Computed values

Compound, Symmetry, Case, Functional, Remark, Result, measured
Hg3 S3 Se1 Zn1, "Pm, No. 6", -, mBJ, -, calculated band gap 1.1 eV, -
vacancy-ordered double perovskite Rb2WCl6, Fm-3m, "neutral W vacancy, 36-atom cell, from the pure elements", DFT-r2SCAN, -, defect formation energy 3.0 eV, -
(110) rock-salt barium telluride surface, -, 12.3 Å thick film, DFT-HSE06, -, electron affinity 2.4 eV, "BaTe (cubic, Fm-3m): electron affinity 1.43 eV (298 K)"
scheelite-type lead tungstate, "I4₁/a, No. 88", -, LAK, -, energy of formation -2.3 eV/atom, formation enthalpy -1121 kJ/mol (tetragonal)
Ag4 Bi1 Na2 Nb1 Te8, "Amm2, No. 38", -, DFT-PBEsol, -, volume 34 Å³/atom, -
Ge1 Pd1 Pt1 Si1, "Pmn2₁, No. 31", -, vdW-DF-cx, doubtful: it includes the strain energy of another functional's geometry, energy of formation -0.5 eV/atom, -
In1 Pb1, -, "(010)-oriented film, film thickness ~10 Å, {110}-oriented with respect to the parent cubic axes, Mg in place of the outermost In", DFT-PBEsol, -, mean distance to the nearest neighbour 3.124 Å; height between the outermost atoms 8.420 Å; distance from a replaced site to the nearest atom of the rest of the film 3.046 Å, -
InGa3AlAs5, Cm, "(010) surface, 8.3 Å film", HSE06@PBE, -, calculated smallest direct gap 1.702 eV, -
WIrO4, Cmmm, "(010) surface, 10.1 Å film", WC, -, work function 5.0 eV, -
copper(I) sulfate, "Fddd, No. 70", "ultrathin sheet, layer count 2", r2SCAN+D3(BJ), -, calculated smallest direct gap 2.076 eV, -
Mo4 S3 Se1 Te4, -, "neutral Mo vacancy (next to 3 S and 3 Te) in a sheet, supercell size: 36 atoms", DFT-HSE06, doubtful, electron affinity 5.2 eV, -
FeB-type TiSi, Pnma, "Ta substituting for Ti, 12.5% Ta", DFT-PBE, -, lattice constant a 6.523 Å; lattice constant b 3.657 Å; lattice constant c 5.014 Å; mean distance from the doped site to its 7 nearest neighbours 2.649 Å; change in volume per atom 0.279 %, -